Calculated properties

an O vacancy near the interface of monoclinic HfO2(001) on amorphous SiO2, 0.8 Å into the monoclinic HfO2 from interface 2 | HISS (remark: one site in one model; shallow levels aren't counted; a lower state of another sort isn't counted) | equilibrium defect charge state for E_F at the monoclinic HfO2 VBM: 2 e | q_stable (E_F at CBM of m-HfO2): -1 e